Computed values

FeAl$_{3}$ (space group P4$_{2}$/mnm) by r2SCAN → ΔE$_{f}$ -0.21 eV/atom; vs observed: FeAl3 (C2/m): formation enthalpy -25 kcal/mol (298 K)
NaCeMo$_{2}$O$_{8}$ (space group I$\bar{4}$) by derived from Berry phases for the Born charges (r2SCAN+U) → largest principal component of the Born dynamical charge on molybdenum 5.73 e
Ag$_{2}$InGaTe$_{4}$ (space group I$\bar{4}$) by r2SCAN+rVV10 → shear modulus 15 GPa, Young modulus 41 GPa
B2 FeCo (space group Pm$\bar{3}$m) by PBEsol → lowest principal resistivity ρ$_{min}$ at 300 K (phonon scattering only) 2.36 μΩ cm, average phonon-limited current spin polarization 94 %, absolute value of the average spin polarisation of the phonon-limited current 94 %, largest phonon-limited transport spin polarisation along any direction 94 %